{"compound": "Ca5Ir3S9O3", "space_group": "P-62m", "method": "DFT-r2SCAN", "remark": "doubtful: the cell and its end members may not have kept one structure", "energy relative to the composition-weighted average of Ca5Ir3O12 and Ca5Ir3S12 in their P-62m forms [meV atom⁻¹]": 180.0}